Calculated properties

molysite (FeCl3) (space group R-3) was studied in r2SCAN+U+rVV10, where its largest atomic moment equals 4.06 μB, its magnetisation equals 0.00 T and its lead of parallel spins over the best other order equals -4 meV per magnetic atom. Experiment gives FeCl3 (R-3) an ordered moment of 4.3 μB (for Fe, 4.2 K).